First-principles data

We ran vdW-DF-cx on orthorhombic CdSn2ZnO4 in Imm2 and found that its computed minimum direct band gap is 1.252 eV.